dibismuth triselenide [C2/m] by r2SCAN+rVV10 -> average Bader volume per Bi atom 25.1 Å3, average Bader volume per Se atom 31.2 Å3